First-principles data

## Al$_{2}$MgCa$_{2}$Se$_{6}$ (P1)
HSE results
average distance from Ca to its 4 nearest neighbors: 2.857 angstrom

## SnZrO$_{4}$ (I4$_{1}$/a)
HSE results
theoretical band gap E$_{g}$: 5.0 eV

## Zn$_{2}$MgBeTe$_{4}$ (P$\bar{4}$2m)
HSE results
average volume per atom: 28 Å^3/atom

## Nb$_{5}$TaN$_{6}$ (R32)
HSE results
theoretical band gap E$_{g}$: 0.0 eV

## LaBaH$_{5}$ (C2/c)
HSE results
remark: without LO-TO splitting
highest optical phonon frequency at Γ: 1206 cm⁻¹

## NaBrF2 (P63/mmc)
BLYP results
remark: without LO-TO splitting
highest optical phonon frequency at Γ: 488 cm⁻¹

## CdRb$_{2}$F$_{2}$Cl$_{2}$ (I4/mmm), at a pressure of 3 GPa
r²SCAN results
static k value: 5

## NiMg$_{2}$O$_{3}$ (Immm)
GGA-PBEsol results
average volume per atom: 9 Å^3/atom